Relaxed structures from a DFT study of atomic N adsorbed on Ir(111) precovered with 5.8 N per nm²

They can include metastable forms and reference structures, such as a clean host or a free molecule. Learned potentials proposed many of the starting structures, and made any amorphous part.

A slab (Ir96N7), relaxed in rev-vdW-DF2 with the first 64 atoms held:
103
Lattice="10.9144 0 0 -5.4572 9.4522 0 0 0 25" pbc="T T F"
Ir 1.364 0.788 6
Ir 4.093 0.788 6
Ir 6.822 0.788 6
Ir 9.55 0.788 6
Ir 0 3.151 6
Ir 2.729 3.151 6
Ir 5.457 3.151 6
Ir 8.186 3.151 6
Ir -1.364 5.514 6
Ir 1.364 5.514 6
Ir 4.093 5.514 6
Ir 6.822 5.514 6
Ir -2.729 7.877 6
Ir 0 7.877 6
Ir 2.729 7.877 6
Ir 5.457 7.877 6
Ir 0 0 8.228
Ir 2.729 0 8.228
Ir 5.457 0 8.228
Ir 8.186 0 8.228
Ir -1.364 2.363 8.228
Ir 1.364 2.363 8.228
Ir 4.093 2.363 8.228
Ir 6.822 2.363 8.228
Ir -2.729 4.726 8.228
Ir 0 4.726 8.228
Ir 2.729 4.726 8.228
Ir 5.457 4.726 8.228
Ir -4.093 7.089 8.228
Ir -1.364 7.089 8.228
Ir 1.364 7.089 8.228
Ir 4.093 7.089 8.228
Ir 0 1.575 10.456
Ir 2.729 1.575 10.456
Ir 5.457 1.575 10.456
Ir 8.186 1.575 10.456
Ir -1.364 3.938 10.456
Ir 1.364 3.938 10.456
Ir 4.093 3.938 10.456
Ir 6.822 3.938 10.456
Ir -2.729 6.301 10.456
Ir 0 6.301 10.456
Ir 2.729 6.301 10.456
Ir 5.457 6.301 10.456
Ir -4.093 8.665 10.456
Ir -1.364 8.665 10.456
Ir 1.364 8.665 10.456
Ir 4.093 8.665 10.456
Ir 1.364 0.788 12.684
Ir 4.093 0.788 12.684
Ir 6.822 0.788 12.684
Ir 9.55 0.788 12.684
Ir 0 3.151 12.684
Ir 2.729 3.151 12.684
Ir 5.457 3.151 12.684
Ir 8.186 3.151 12.684
Ir -1.364 5.514 12.684
Ir 1.364 5.514 12.684
Ir 4.093 5.514 12.684
Ir 6.822 5.514 12.684
Ir -2.729 7.877 12.684
Ir 0 7.877 12.684
Ir 2.729 7.877 12.684
Ir 5.457 7.877 12.684
Ir 4.097 2.362 14.85
Ir 6.815 2.365 14.838
Ir -5.449 9.447 14.838
Ir 5.46 0.001 14.937
Ir 8.185 0.005 14.9
Ir -1.363 2.361 14.906
Ir 1.371 2.354 14.912
Ir -2.716 4.738 14.924
Ir 0.004 4.735 14.856
Ir 2.724 4.727 14.903
Ir 5.463 4.713 14.909
Ir -1.364 7.09 14.876
Ir 1.361 7.085 14.869
Ir 4.105 7.094 14.902
Ir 6.822 7.087 14.864
Ir -2.736 9.438 14.936
Ir 0.003 1.583 17.142
Ir 2.73 1.56 17.143
Ir 8.197 1.576 17.139
Ir -1.354 3.901 17.142
Ir 1.373 3.89 17.137
Ir 6.857 3.945 17.135
Ir 1.42 8.69 17.139
Ir 4.075 8.684 17.14
Ir 5.453 1.531 17.24
Ir 4.063 3.989 17.162
Ir 5.434 6.234 17.157
Ir -2.737 6.271 17.227
Ir 2.817 6.31 17.162
Ir -4.091 8.684 17.244
Ir -1.358 8.668 17.151
Ir 0.039 6.287 17.282
N 10.803 0.056 18.337
N 4.004 2.429 18.323
N 6.908 2.417 18.323
N 0.014 4.538 18.349
N 1.546 7.182 18.342
N 6.72 7.023 18.358
N -1.392 7.213 18.386

A slab (Ir96N7), relaxed in rev-vdW-DF2 with the first 64 atoms held:
103
Lattice="10.9144 0 0 -5.4572 9.4522 0 0 0 25" pbc="T T F"
Ir 1.364 0.788 6
Ir 4.093 0.788 6
Ir 6.822 0.788 6
Ir 9.55 0.788 6
Ir 0 3.151 6
Ir 2.729 3.151 6
Ir 5.457 3.151 6
Ir 8.186 3.151 6
Ir -1.364 5.514 6
Ir 1.364 5.514 6
Ir 4.093 5.514 6
Ir 6.822 5.514 6
Ir -2.729 7.877 6
Ir 0 7.877 6
Ir 2.729 7.877 6
Ir 5.457 7.877 6
Ir 0 0 8.228
Ir 2.729 0 8.228
Ir 5.457 0 8.228
Ir 8.186 0 8.228
Ir -1.364 2.363 8.228
Ir 1.364 2.363 8.228
Ir 4.093 2.363 8.228
Ir 6.822 2.363 8.228
Ir -2.729 4.726 8.228
Ir 0 4.726 8.228
Ir 2.729 4.726 8.228
Ir 5.457 4.726 8.228
Ir -4.093 7.089 8.228
Ir -1.364 7.089 8.228
Ir 1.364 7.089 8.228
Ir 4.093 7.089 8.228
Ir 0 1.575 10.456
Ir 2.729 1.575 10.456
Ir 5.457 1.575 10.456
Ir 8.186 1.575 10.456
Ir -1.364 3.938 10.456
Ir 1.364 3.938 10.456
Ir 4.093 3.938 10.456
Ir 6.822 3.938 10.456
Ir -2.729 6.301 10.456
Ir 0 6.301 10.456
Ir 2.729 6.301 10.456
Ir 5.457 6.301 10.456
Ir -4.093 8.665 10.456
Ir -1.364 8.665 10.456
Ir 1.364 8.665 10.456
Ir 4.093 8.665 10.456
Ir 1.364 0.788 12.684
Ir 4.093 0.788 12.684
Ir 6.822 0.788 12.684
Ir 9.55 0.788 12.684
Ir 0 3.151 12.684
Ir 2.729 3.151 12.684
Ir 5.457 3.151 12.684
Ir 8.186 3.151 12.684
Ir -1.364 5.514 12.684
Ir 1.364 5.514 12.684
Ir 4.093 5.514 12.684
Ir 6.822 5.514 12.684
Ir -2.729 7.877 12.684
Ir 0 7.877 12.684
Ir 2.729 7.877 12.684
Ir 5.457 7.877 12.684
Ir 1.368 2.372 14.849
Ir 4.091 2.369 14.848
Ir 2.733 0.013 14.926
Ir -1.357 2.368 14.887
Ir 6.817 2.367 14.885
Ir -2.725 4.748 14.89
Ir 0.007 4.734 14.913
Ir 2.734 4.726 14.938
Ir 5.462 4.734 14.914
Ir -4.095 7.093 14.86
Ir -1.357 7.094 14.861
Ir 1.37 7.09 14.87
Ir 4.094 7.091 14.866
Ir -5.451 9.447 14.903
Ir 0 9.446 14.897
Ir 2.734 9.445 14.889
Ir -0.004 1.535 17.147
Ir 5.475 1.535 17.148
Ir 1.333 3.945 17.14
Ir 4.154 3.942 17.139
Ir -4.086 8.681 17.133
Ir -1.339 8.682 17.137
Ir 2.735 1.541 17.224
Ir 8.189 1.553 17.196
Ir -1.384 3.934 17.171
Ir 6.868 3.925 17.171
Ir 0.003 6.245 17.222
Ir 5.476 6.244 17.22
Ir -2.719 6.289 17.21
Ir 2.739 6.252 17.207
Ir 1.388 8.738 17.154
Ir 4.102 8.738 17.157
N 1.272 2.409 18.32
N 4.195 2.404 18.321
N -4.087 7.202 18.348
N -1.354 7.205 18.348
N 1.374 7.216 18.316
N 4.099 7.212 18.313
N 8.206 3.13 18.378

A slab (Ir96N7), relaxed in rev-vdW-DF2 with the first 64 atoms held:
103
Lattice="10.9144 0 0 -5.4572 9.4522 0 0 0 25" pbc="T T F"
Ir 1.364 0.788 6
Ir 4.093 0.788 6
Ir 6.822 0.788 6
Ir 9.55 0.788 6
Ir 0 3.151 6
Ir 2.729 3.151 6
Ir 5.457 3.151 6
Ir 8.186 3.151 6
Ir -1.364 5.514 6
Ir 1.364 5.514 6
Ir 4.093 5.514 6
Ir 6.822 5.514 6
Ir -2.729 7.877 6
Ir 0 7.877 6
Ir 2.729 7.877 6
Ir 5.457 7.877 6
Ir 0 0 8.228
Ir 2.729 0 8.228
Ir 5.457 0 8.228
Ir 8.186 0 8.228
Ir -1.364 2.363 8.228
Ir 1.364 2.363 8.228
Ir 4.093 2.363 8.228
Ir 6.822 2.363 8.228
Ir -2.729 4.726 8.228
Ir 0 4.726 8.228
Ir 2.729 4.726 8.228
Ir 5.457 4.726 8.228
Ir -4.093 7.089 8.228
Ir -1.364 7.089 8.228
Ir 1.364 7.089 8.228
Ir 4.093 7.089 8.228
Ir 0 1.575 10.456
Ir 2.729 1.575 10.456
Ir 5.457 1.575 10.456
Ir 8.186 1.575 10.456
Ir -1.364 3.938 10.456
Ir 1.364 3.938 10.456
Ir 4.093 3.938 10.456
Ir 6.822 3.938 10.456
Ir -2.729 6.301 10.456
Ir 0 6.301 10.456
Ir 2.729 6.301 10.456
Ir 5.457 6.301 10.456
Ir -4.093 8.665 10.456
Ir -1.364 8.665 10.456
Ir 1.364 8.665 10.456
Ir 4.093 8.665 10.456
Ir 1.364 0.788 12.684
Ir 4.093 0.788 12.684
Ir 6.822 0.788 12.684
Ir 9.55 0.788 12.684
Ir 0 3.151 12.684
Ir 2.729 3.151 12.684
Ir 5.457 3.151 12.684
Ir 8.186 3.151 12.684
Ir -1.364 5.514 12.684
Ir 1.364 5.514 12.684
Ir 4.093 5.514 12.684
Ir 6.822 5.514 12.684
Ir -2.729 7.877 12.684
Ir 0 7.877 12.684
Ir 2.729 7.877 12.684
Ir 5.457 7.877 12.684
Ir 0.006 0.002 14.843
Ir 6.827 2.366 14.841
Ir -2.732 9.45 14.849
Ir 1.364 2.347 14.909
Ir -1.367 2.377 14.925
Ir 4.104 2.362 14.896
Ir -2.723 4.731 14.863
Ir 0.006 4.728 14.869
Ir 2.721 4.73 14.886
Ir 5.469 4.72 14.896
Ir -4.085 7.096 14.921
Ir -1.356 7.077 14.924
Ir 1.368 7.081 14.862
Ir 4.104 7.09 14.911
Ir -0.007 9.448 14.906
Ir 2.728 9.448 14.903
Ir 8.178 1.543 17.137
Ir -0.013 1.593 17.138
Ir 5.446 1.563 17.131
Ir -2.734 6.319 17.14
Ir -1.354 8.657 17.126
Ir 1.374 8.683 17.134
Ir 4.087 8.699 17.141
Ir 2.778 1.645 17.154
Ir -1.353 3.918 17.224
Ir 1.382 3.874 17.158
Ir 6.814 3.936 17.214
Ir 4.055 3.956 17.179
Ir 0.027 6.324 17.243
Ir 5.45 6.27 17.175
Ir -4.094 8.616 17.239
Ir 2.793 6.326 17.301
N 2.819 0.069 18.299
N 10.835 0.063 18.326
N 6.813 2.255 18.316
N 0.098 4.658 18.352
N -2.752 4.831 18.354
N 4.188 5.465 18.435
N 1.402 7.211 18.379

A slab (Ir96N7), relaxed in rev-vdW-DF2 with the first 64 atoms held:
103
Lattice="10.9144 0 0 -5.4572 9.4522 0 0 0 25" pbc="T T F"
Ir 1.364 0.788 6
Ir 4.093 0.788 6
Ir 6.822 0.788 6
Ir 9.55 0.788 6
Ir 0 3.151 6
Ir 2.729 3.151 6
Ir 5.457 3.151 6
Ir 8.186 3.151 6
Ir -1.364 5.514 6
Ir 1.364 5.514 6
Ir 4.093 5.514 6
Ir 6.822 5.514 6
Ir -2.729 7.877 6
Ir 0 7.877 6
Ir 2.729 7.877 6
Ir 5.457 7.877 6
Ir 0 0 8.228
Ir 2.729 0 8.228
Ir 5.457 0 8.228
Ir 8.186 0 8.228
Ir -1.364 2.363 8.228
Ir 1.364 2.363 8.228
Ir 4.093 2.363 8.228
Ir 6.822 2.363 8.228
Ir -2.729 4.726 8.228
Ir 0 4.726 8.228
Ir 2.729 4.726 8.228
Ir 5.457 4.726 8.228
Ir -4.093 7.089 8.228
Ir -1.364 7.089 8.228
Ir 1.364 7.089 8.228
Ir 4.093 7.089 8.228
Ir 0 1.575 10.456
Ir 2.729 1.575 10.456
Ir 5.457 1.575 10.456
Ir 8.186 1.575 10.456
Ir -1.364 3.938 10.456
Ir 1.364 3.938 10.456
Ir 4.093 3.938 10.456
Ir 6.822 3.938 10.456
Ir -2.729 6.301 10.456
Ir 0 6.301 10.456
Ir 2.729 6.301 10.456
Ir 5.457 6.301 10.456
Ir -4.093 8.665 10.456
Ir -1.364 8.665 10.456
Ir 1.364 8.665 10.456
Ir 4.093 8.665 10.456
Ir 1.364 0.788 12.684
Ir 4.093 0.788 12.684
Ir 6.822 0.788 12.684
Ir 9.55 0.788 12.684
Ir 0 3.151 12.684
Ir 2.729 3.151 12.684
Ir 5.457 3.151 12.684
Ir 8.186 3.151 12.684
Ir -1.364 5.514 12.684
Ir 1.364 5.514 12.684
Ir 4.093 5.514 12.684
Ir 6.822 5.514 12.684
Ir -2.729 7.877 12.684
Ir 0 7.877 12.684
Ir 2.729 7.877 12.684
Ir 5.457 7.877 12.684
Ir 5.456 0.005 14.838
Ir 4.095 2.36 14.849
Ir 9.55 2.361 14.848
Ir 2.745 -0.001 14.905
Ir 1.37 2.357 14.884
Ir 6.821 2.359 14.943
Ir -0.013 4.711 14.885
Ir 2.737 4.718 14.907
Ir 5.463 4.745 14.931
Ir 8.181 4.727 14.862
Ir -4.092 7.086 14.864
Ir -1.367 7.08 14.915
Ir 1.361 7.09 14.902
Ir 4.094 7.084 14.866
Ir 5.461 9.44 14.905
Ir 2.728 9.451 14.894
Ir 0.062 1.533 17.147
Ir 8.214 1.518 17.14
Ir 4.131 3.93 17.142
Ir -1.339 8.62 17.133
Ir -4.038 8.72 17.148
Ir 1.378 8.688 17.136
Ir 4.074 8.669 17.131
Ir 2.679 1.581 17.157
Ir 5.498 1.597 17.236
Ir -1.35 3.914 17.207
Ir 1.354 3.944 17.163
Ir 6.815 3.939 17.153
Ir -2.662 6.314 17.214
Ir 0.03 6.251 17.176
Ir 5.431 6.291 17.234
Ir 2.691 6.276 17.278
N 9.578 2.227 18.315
N 3.998 2.405 18.324
N -4.064 7.194 18.323
N 0.002 9.346 18.325
N 8.112 4.66 18.356
N 1.298 5.431 18.429
N 4.048 7.208 18.365
